Calculated properties

LAK ΔSCF on r²SCAN geometries predicts that an O atom (neighbours Zn at 1.94 Å (which has 4 O), In at 2.07 Å (5 O), In at 2.11 Å (5 O); 2.54 Å from the defect) at interstitial H (charge -1; as H on metal; nearest metals Ga at 1.6 Å, In at 2.2 Å, Zn at 2.5 Å, In at 3.4 Å and Ga at 3.5 Å) in amorphous In-Ga-Zn-O (In:Ga:Zn = 1:1:4) (remark: not checked against measurements; a learned potential made the glass; usually not the lowest form at this charge; includes a lasting rearrangement of the glass; without the cell's charged background, about 0.2 eV higher per unit of positive charge) has a ΔEB(O 1s) with respect to the pristine-film O average of -0.59 eV.

r²SCAN ΔSCF predicts that Zn replacing Ga (ZnGa) in monoclinic gallium(III) oxide (charge -1, on the Ga site with 6 O at 1.94 to 2.07 Å, atom: O with 2 Ga at 1.81 to 1.90 Å and 1 Zn at 2.03 Å, 2.0 Å from the defect) (remark: such values missed their lab check) has an O 1s core-level shift relative to the same site in the perfect crystal of -0.84 eV, an O 1s binding energy minus its site-averaged value in the defect-free lattice of -1.06 eV, an initial-state O 1s binding-energy shift with respect to the corresponding site in the pristine crystal of -0.81 eV and a final-state relaxation contribution to the O 1s BE shift from the perfect-lattice value at the same site of -0.03 eV.

HSE06 ΔSCF on r²SCAN+rVV10 geometries predicts that an O atom (in C5H9O2; bonded to H and C; donating an H bond to O) of reacted acetylacetone (enol) (turned into C5H9O2 (with H from the slab, on Si)) on Si(100)-(2×1):H with H–Si–Si–H dimers (0.85 nm⁻² coverage) (remark: not checked against measurements; other products may be lower) has a core-level O 1s binding-energy shift (relative to O bonded to H and C in gaseous Hacac) of -1.36 eV.

HSE06 ΔSCF on r²SCAN geometries gives an O atom (neighbours Ga at 1.78 Å (which has 4 O), Ga at 1.95 Å (5 O), Ga at 1.96 Å (5 O)) in amorphous InGaZnO4 (cooled at 270 K/ps) (defect-free, quenched sample 7) (remark: not checked against measurements; a learned potential made the glass) a ΔEB(O 1s) with respect to the pristine-film O average of -0.12 eV.

r²SCAN ΔSCF on HSE06 geometries predicts that an O atom (bonded to 3 Hf at 2.05 to 2.26 Å; 4.9 Å into the amorphous HfO2 from the SiO2/HfO2 interface nearest the channel's lower face) in a stack of HfO2/SiO2 on Si(001) (model 2) (remark: atoms' shifts narrowly missed their lab check; one small model of the interface; includes this model's interface dipole) has a shift in oxygen 1s binding energy from the average for atoms inside the amorphous SiO2 layer atop the channel of -2.05 eV.

r²SCAN ΔSCF gives an O atom (neighbours In at 2.06 Å (which has 5 O), In at 2.09 Å (6 O), In at 2.10 Å (5 O)) in amorphous In-Ga-Zn-O (In:Ga:Zn = 10:1:1) (defect-free, melt-quenched sample 1) (remark: not checked against measurements; a learned potential made the glass) a ΔEB(O 1s) with respect to the pristine-film O average of 0.01 eV.

PBEsol ΔSCF on HSE06+D3(BJ) geometries gives an O atom (bonded to 4 Hf at 2.06 to 2.44 Å; 4.2 Å from the defect's centre; 4.0 Å into the amorphous HfO2 from the interface) at an O vacancy (charge +2; 6.1 Å into the amorphous HfO2 from the interface) in a stack of a-HfO2/ML-MoS2 (remark: atoms' shifts narrowly missed their lab check; one small model of the interface; includes a wider rearrangement of the stack) a change in the same atom's O 1s binding energy on introducing the defect of 0.81 eV, an initial-state contribution to the O 1s core-level shift relative to the same atom without the defect of 0.89 eV and an O 1s chemical shift due to final-state effects, relative to the same atom in the defect-free system of -0.08 eV.

r²SCAN ΔSCF gives Al replacing Y (AlY) in cubic yttria (charge 0, on the Y site with 6 O at 2.25 to 2.33 Å, atom: O with 1 Al at 1.85 Å and 3 Y at 2.36 to 2.40 Å, 1.8 Å from the defect) (remark: such values missed their lab check) an O 1s core-level binding energy shift from the defect-free crystal of 0.35 eV, an initial-state component of the oxygen 1s XPS chemical shift, referenced to the defect-free host of 0.15 eV and a final-state term of the O 1s CLS (referenced to the defect-free bulk) of 0.20 eV.

PBEsol ΔSCF on HSE06 geometries predicts that an O atom (bonded to 1 H at 0.97 Å, 2 Ga at 1.87 to 2.27 Å and 1 Zn at 2.17 Å; bonded to the added H; 5.0 Å into the amorphous InGaZnO4 from the interface) at interstitial H (charge +1; 5.0 Å into the amorphous InGaZnO4 from the interface) in a stack of amorphous SiO2 on amorphous InGaZnO4 (model 2) (remark: atoms' shifts narrowly missed their lab check; one small model of the interface; includes a wider rearrangement of the stack) has a ΔBE(O 1s) vs. the interior mean of defect-free amorphous InGaZnO4 of 1.55 eV, an initial-state component of the O 1s binding-energy shift, referenced to the average peak position inside the pristine a-InGaZnO4 of 0.78 eV and a screening contribution to the O 1s binding-energy shift with respect to the average inside the a-InGaZnO4 without the defect of 0.77 eV.

HSE06 ΔSCF gives an O atom (bonded to 2 Al at 1.75 to 2.05 Å and 1 Zr at 2.00 Å; 2.5 Å from the defect's centre; 0.5 Å into the amorphous Al2O3 from the interface) at an O vacancy (charge 0; 0.6 Å into the amorphous ZrO2 from the interface) in a stack of a-ZrO2/a-Al2O3 stack (remark: atoms' shifts narrowly missed their lab check; one small model of the interface) a change in the same atom's O 1s binding energy on introducing the defect of -0.03 eV.

PBEsol ΔSCF on HSE06+D3(BJ) geometries gives an O atom (bonded to 2 Al at 1.71 to 1.87 Å with an angle of 90°; 0.0 Å from the defect's centre; 1.3 Å into the amorphous Al2O3 from the interface) at an O dangling bond (backed by one Al) (charge -1; 1.3 Å into the amorphous Al2O3 from the interface) in a stack of a-Al2O3/ML-MoS2 (remark: atoms' shifts narrowly missed their lab check; one small model of the interface) a ΔBE(O 1s) vs. the interior mean of defect-free amorphous Al2O3 of -2.39 eV, an initial-state component of the O 1s binding-energy shift, referenced to the average peak position inside the pristine a-Al2O3 of -1.71 eV and a screening contribution to the O 1s binding-energy shift with respect to the average inside the a-Al2O3 without the defect of -0.68 eV.

PBEsol ΔSCF on HSE06 geometries gives an O atom (bonded to 2 Si at 1.68 to 1.69 Å with an angle of 116°; 2.1 Å into the amorphous Si3N4 from the interface) in a stack of SiO2/Si3N4 interface model 2 (remark: atoms' shifts narrowly missed their lab check; one small model of the interface; includes this model's interface dipole) an O 1s binding energy shift relative to the average inside the amorphous SiO2 of -0.73 eV, an O 1s XPS shift (initial-state part, referenced to the average peak position inside the amorphous SiO2 film) of 0.07 eV and a final-state screening component of the O 1s XPS shift from the mean line in the bulk-like region of the amorphous SiO2 of -0.80 eV.